First-principles data

According to rSCAN, GdAu2 (P6/mmm) (at 3 GPa) has a magnetic moment of 2.48 μB/atom.